Calculated properties

When an ultrathin sheet of MgSc2Br6 (space group C2/m, no. 12) (2 ML) is calculated with rVV10, the work function is 3.86 eV.
We ran WC on a (001)-oriented film of Au2Al (roughly 11 Å in thickness, outermost Au sites occupied by Zn) and found that its work function is 4.05 eV.
We ran AM05 on InAl4P5 (space group I-4, no. 82) (remark: doubtful) and found that its mean electron effective mass is 0.33 m_e.
We ran hybrid DFT (HSE06) on the neutral point defect V_{As} in Cs2AsTe3 (space group P2_1/c, no. 14) (24-atom supercell) and found that its theoretical widest gap near the Fermi level is 0.756 eV, its theoretical gap between filled and empty levels is 0.721 eV, its net spin moment of the cell is 1 μB and its largest spin moment on one atom is 0.190 μB.
When the (010) surface plane of HfTi2N2 (space group Immm, no. 71) (film thickness 6.1 Å) is calculated with DFT (r2SCAN), the theoretical band gap is 0.00 eV.
We ran DFT (PBEsol) on HgZn3Te4 (space group Pmm2, no. 25) and found that its formation energy is -0.34 eV/atom.
When a (110)-oriented film of CaLa (film thickness ~10 Å, {100}-oriented with respect to the parent cubic axes, Ba in place of the outermost Ca) is calculated with optB88-vdW, the work function is 1.14 eV.
When the point defect Al_{Ge} in Ti5Ge3 (space group P6_3/mcm, no. 193) (site fraction 1/12) is calculated with DFT-LDA, the density of states within about 0.4 eV of the Fermi level is 0.765 states/eV per atom.
We ran DFT (PBEsol) on the point defect C_{P} (site 1 of 3) in In8P3As2Sb3 (space group Cm, no. 8) (site fraction 1/9) (remark: doubtful) and found that its substitution energy is 3.02 eV.
We ran hybrid DFT (HSE06) on the point defect Li_{Mg} in Cs2SrMgBi2 (space group P-4m2, no. 115) (site fraction 1/4) and found that its theoretical widest gap near the Fermi level is 0.832 eV, its theoretical gap between filled and empty levels is 0.000 eV, its net spin moment of the cell is 1 μB and its largest spin moment on one atom is 0.126 μB.
When the (001) surface of Ti3MoC3 (space group Cmcm) (4.3 Å film) is calculated with DFT (r2SCAN), the mean distance to the nearest neighbour is 2.083 Å, the distance between the film's outermost nuclei is 2.323 Å and the shortest distance between two atoms is 2.069 Å.
We ran MACE-MPA-0 (machine-learned potential) on CrMo2WPt4Pd4 (space group Pmm2, no. 25) and found that its shear modulus (Hill average) is 103.5 GPa, its Young's modulus (Hill average) is 270.4 GPa, its highest zone-centre vibration of the computed cell is 195.6 cm⁻¹, its energy of mixing from MoWPt2Pd2 and CrMoPt2Pd2 in the Pmm2 structure is 0.254 meV/atom, its Poisson's ratio (Hill average) is 0.306 and its longitudinal speed of sound in a polycrystal is 4.998 km/s.
We ran DFT (r2SCAN) on the point defect C_{N} in Zr3InN (space group Cmcm, no. 63) (site fraction 1/6) and found that its lattice constant a is 3.389 Å, its lattice constant b is 11.94 Å, its lattice constant c is 9.216 Å, its mean distance from the doped site to its 6 nearest neighbours is 2.299 Å and its change in volume per atom is 0.526 %.
We ran hybrid DFT (HSE06) on the (010) surface plane of PbSnSTe (space group Cm, no. 8) (film thickness 10.7 Å) and found that its electron affinity is 3.81 eV.
When the (110) surface plane of Sc5Ru4Rh (space group P4/mmm, no. 123) (film thickness 4.5 Å) is calculated with DFT (r2SCAN), the surface energy is 1.92 J/m2.
We ran r2SCAN+rVV10 on the (110) surface plane of FeNi5 (space group P4/mmm, no. 123) (film thickness 6.9 Å) and found that its work function is 4.87 eV.
When the (11-20) surface of Pb4SnSSe4 (space group R3m) (6.4 Å film) is calculated with TASK, the ionization energy is 4.38 eV.
When the point defect B_{C} (site 4 of 6) in Ta4NbV3C8 (space group Pmm2, no. 25) (site fraction 1/16) is calculated with rMS-RPBEl, the density of states within about 0.4 eV of the Fermi level is 0.406 states/eV per atom.
We ran HSE12s on the (100) surface plane of AlB2As3 (space group I-4m2, no. 119) (film thickness 3.5 Å) and found that its electron affinity is 3.84 eV.
When the neutral point defect V_{Ge} (next to 4 Pt) in Ti3Pt2NiGe3 (space group P3m1, no. 156) (36-atom supercell) is calculated with DFT (r2SCAN), the mean outward shift of the defect site's first shell of neighbours is 0.017 Å and the largest shift of a host atom is 0.039 Å.
When the (100) surface plane of YFe4Si2 (space group P4_2/mnm, no. 136) (film thickness 10.5 Å) is calculated with MS-B86bl, the work function is 4.43 eV.
We ran DFT (PBEsol) on V2Pd5 (space group C2/c, no. 15) and found that its longitudinal speed of sound in a polycrystal is 5.252 km/s, its transverse speed of sound in a polycrystal is 2.460 km/s and its elastic Debye temperature is 341.5 K.
When the (110) surface plane of aluminum nitride (space group P4_2/mnm, no. 136) (film thickness 9.4 Å) is calculated with MEAM (force field), the surface energy is 1.65 J/m2.
We ran DFT (PBEsol) on the (100) surface plane of Rb2MgHF3 (space group Immm, no. 71) (film thickness 6.1 Å) and found that its ionization energy is 4.60 eV.